Calculated properties

| Formula | Symmetry | Case | Functional | Remark | Isotope shift of the harmonic wavenumber (³⁰Si in place of ²⁸Si at the defect's Si) [cm-1] |
|---|---|---|---|---|---|
| monoclinic zirconium dioxide | No. 14 | Al–Si complex (Al$_{\mathrm{Zr}}$–Si$_{\mathrm{Zr}}$), charge -1, C1 symmetry, local vibrational mode: the 2nd highest of 3 | r²SCAN | its lab check passed, but had no case like this | -10.7 |